Computed values

## LaAlO3 (I4/mcm), (100) surface, 10.8 Å film
LAK results
remark: doubtful: it includes the strain energy of another functional's geometry
surface energy: 1.5 J/m2

## majindeite (Mg2Mo3O8), N substitutional on O (N_O) (next to 1 Mg and 3 Mo), 1 out of 16
RPBE results
remark: doubtful: the cell's symmetry or starting geometry may have kept it from a lower structure
N(E) within ~0.4 eV of E_F: 0.205 states/eV per atom

## Sr2TiNbO6 (I4/m, no. 87), K substitutional on Sr (K_Sr), 1 out of 6
DFT (PBEsol) results
N(E) within ~0.4 eV of E_F: 0.181 states/eV per atom

## gadolinium oxide, (0001) slab, thickness ≈ 12 Å, Se substituted for the outermost O
DFT (PBEsol) results
max. atomic spin moment m_s: 6.777 Bohr magnetons

## copper germanium selenide(010) surface (Cc, no. 9), 17.6 Å thick
SCAN results
remark: doubtful: it includes the strain energy of another functional's geometry
surface energy: 0.4 J/m2

## SnGe2SSe2 (P3m1, no. 156), neutral Se-on-S antisite (Se_S), 24-site supercell, all Δμ = 0 relative to the elemental phases
DFT (PBEsol) results
formation enthalpy: 0.1 eV

## Co2Cu(001) surface (P2/m, no. 10), 18.2 Å thick
r²SCAN+rVV10 results
remark: doubtful: it includes the strain energy of another functional's geometry
surface energy: 2.1 J/m2

## InScAl2N4 (Pm, no. 6)
DFT (PBE) results
volume: 13 Å3/atom